Computed values

r²SCAN-D4//ωB97X-D3(BJ) predicts that the gas-phase dissociative ionization e⁻ + NbCl5(C2H4) → NbCl4(C2H4) + Cl⁺ + 2 e⁻ (remark: not checked against measurements) has a thermochemical threshold energy at 0 K of 16.05 eV.
HSE06 on r²SCAN geometries predicts that an In atom (bonded to 6 O at 2.06 to 2.29 Å) (the higher in coupling of 2 such) in a-In–Ga–Zn–O with cation ratio In:Ga:Zn = 10:1:1 (defect-free, quenched sample 5) (remark: such values missed their lab check, which had only other elements; a learned potential made the glass) has a quadrupole coupling C_Q of ¹¹⁵In of 190 MHz.
optB88-vdW on rev-vdW-DF2 geometries gives an ordered monolayer of the carboxylic acid C7H5F9O2 (R-COOH → RCOO* + ½ H2, R = 1H,1H,2H,2H-perfluorohexyl) on bare Ru(0001) surface (3.17 molecules per nm², 2 per cell) (remark: this kind of calculation missed its lab check; such changes were mostly too negative; noisy by about 0.05 eV) a change in work function on coating of 0.59 eV.
PBEsol on rescaled r²SCAN geometries (VASP) predicts that Sb on N's site at the intrinsic stacking fault on (111) in AlN [F-43m] (charge 0, relative to its site in the bulk) (remark: not checked against measurements) has a site energy (0.3 Å from the fault's middle towards the anion face, in hexagonal stacking) of 0.321 eV, a site energy (2.2 Å from the fault's middle towards the cation face, in hexagonal stacking) of 0.093 eV and a site energy (4.7 Å from the fault's middle towards the cation face, in cubic stacking) of -0.137 eV.